Computed values

* SrCuSb (strontium copper antimonide) (space group No. 129): LDA (remark: doubtful: differences from other cells or methods may come from unequal k-meshes, smearings or other settings) single-crystal elastic constant C44 26.23 GPa